With MGGAC, we obtain for the manganese tungsten carbide MnWC2 [P6_3/mmc] (at the lattice parameters of MnWN2) a magnetic moment of 0.7 μB/atom.
With SevenNet-l3i5 (machine-learned potential), we obtain for ScGaO3 [R-3c] a formation energy of -2.5 eV/atom.
With r²SCAN+D3(BJ), we obtain for the lithium yttrium oxide LiYO2 [P4/nmm] an onset of strong absorption (10 per μm) of 5.551 eV, a reflectance at 589 nm of 10.39 %, a refractive index at 589 nm of 1.952, an extinction coefficient at 589 nm of 0.013, a refractive index at 193 nm of 2.335 and an extinction coefficient at 193 nm of 0.498.
Calculations on AlB2P2Sb [P3m1] with PET-OMAD-S (machine-learned potential) yield a bulk modulus of 105 GPa.
Calculations on the Al-Pt-Pd compound Al5PtPd2 [I4/mmm] with PET-OMat-S (machine-learned potential) yield a volume of 15 Å³/atom.
Calculations on SnCdSeTe [R3m] with r2SCAN (remark: doubtful: it includes the strain energy of another functional's geometry) yield a formation energy of -0.4 eV/atom.
Calculations on cesium nickel bromide [P6_3/mmc] with PBEsol yield a formation energy of -1.1 eV/atom.
With SevenNet-0+D3(BJ) (machine-learned potential), we obtain for B2S2O9 [C2] ((001) in-plane biaxial strain of +1%) an energy relative to the unstrained cell of 0.979 meV/atom and a mean in-plane stress, positive in tension of 1.423 GPa.
Calculations on the calcium tantalum oxide CaTaO2 [C2/m] (at the lattice parameters of CaVO2) with r2SCAN yield a density of states within about 0.4 eV of the Fermi level of 0.378 states/eV per atom.
With PBEsol+D3(BJ), we obtain for calcium carbide [I4/mmm] (at a pressure of 4 GPa) a computed smallest direct gap of 1.884 eV.
Calculations on KAs4N3O6 [P6/mmm] with rev-vdW-DF2 yield a median energy of the optical transitions of 6.796 eV.
With HISS+SOC, we obtain for the vanadium ruthenium silicide V5RuSi2 [P-4m2] a computed band gap of 0.0 eV.
With r²SCAN+D3(BJ), we obtain for TiMoS4 [P-6m2] (+1% biaxial strain in the (0001) plane) a density of states within about 0.2 eV of the Fermi level of 0.304 states/eV per atom, an energy relative to the unstrained cell of 2.633 meV/atom and a mean in-plane stress, positive in tension of 2.450 GPa.
Calculations on a sheet of As4S3Te3 (+3% biaxial strain in its plane) with HSE06@PBE (remark: doubtful) yield an electron affinity of 5.1 eV.
Calculations on Nb2CS2 [R-3m] (+1.6% [11-20] uniaxial strain) with mBEEF yield a computed band gap of 0.0 eV. In the lab, unstrained Nb2CS2 (MXene) shows a band gap of 0 eV (a metal, no gap).
With PBEsol, we obtain for the Ta-Pt compound TaPt8 [I4/mmm] a volume of 15 Å³/atom.
With PET-MAD-S 1.6 (machine-learned potential), we obtain for the lead cadmium tin sulfide Pb2CdSnS4 [I4/mmm] a formation energy of -0.6 eV/atom.
Calculations on Mn3GeSn2 [P6/mmm] (FM state) with TPSS yield a volume of 17 Å³/atom.
With LDA, we obtain for the Y-Lu-Au compound YLuAu6 [Pmm2] a density of states within about 0.2 eV of the Fermi level of 0.333 states/eV per atom.
Calculations on InAl4As4Sb [I-4m2] (at a pressure of 4 GPa) with r2SCAN yield a computed band gap of 1.4 eV.
Calculations on AgCuCdSiS4 [I-4] with r2SCAN yield a computed band gap of 1.3 eV.
With HSE06+D3(BJ), we obtain for C22H12S2 [P2_1] an electron effective mass of 1.79 m_e.
Calculations on K3SbO4 [P-43n] with HSE06 yield a computed band gap of 4.4 eV.
Calculations on the Ti-Fe-Ir-Pt compound Ti8Fe6IrPt [I4/mmm] ((110) in-plane biaxial strain of -3%) with HSE06 yield a density of states within about 0.4 eV of the Fermi level of 0.415 states/eV per atom, an energy relative to the unstrained cell of 28.61 meV/atom and a mean in-plane stress, positive in tension of -10.56 GPa.